Simulation summary

With HSE06-D3(BJ)//r2SCAN+rVV10, we obtain for a neutral N atom on Si's site in H-covered Si(001)-2×1, strained by −1.5% in its plane (2.29 nm² cell) (remark: r2SCAN+rVV10 missed its lab check; includes a rearrangement of the surface; its electronic state is in doubt) a segregation energy from the ninth atomic layer to the top atomic layer (negative if favourable) of -0.73 eV. With rev-vdW-DF2//r2SCAN+rVV10, we obtain for a neutral As atom on Si's site in clean Si(001)-2×1, strained by +1.5% in its plane (periodic cell with a 2.44 nm² cross section) (remark: r2SCAN+rVV10 missed its lab check; a carrier lies partly on the slab's underside; the reference's carrier lies at the surface, so it depends on that one's depth) a segregation energy from the ninth atomic layer to the top atomic layer (negative if favourable) of -1.12 eV, a segregation energy from the ninth atomic layer to the second atomic layer (negative if favourable) of -0.34 eV, a segregation energy from the ninth atomic layer to the third atomic layer (between the dimer rows) (negative if favourable) of -0.09 eV, a segregation energy from the ninth atomic layer to the third atomic layer (under a dimer row) (negative if favourable) of -0.28 eV, a segregation energy from the ninth atomic layer to the fourth atomic layer (between the dimer rows) (negative if favourable) of -0.12 eV and a segregation energy from the ninth atomic layer to the fourth atomic layer (under a dimer row) (negative if favourable) of -0.38 eV.